Computed values

DFT-r2SCAN predicts that Ca2Ga2SiO6(OH)2 (I-42m) has an electron effective mass mn* (density of states) of 0.46 m_0, a NC (300 K) of 7.9e+18 cm⁻³, an energy distance from the lowest conduction band to the next of 2.69 eV, a hole eff. mass of 13 m_0, a mh* (DOS) of 21 m_0 and an effective density of states for holes at T = 300 K of 2.4e+21 cm⁻³.

r2SCAN+rVV10 gives Li2Tl2PaSe4 (C2/m) a calculated minimum direct band gap of 0.80 eV and a calculated energy gap including spin-orbit interaction of 0.54 eV.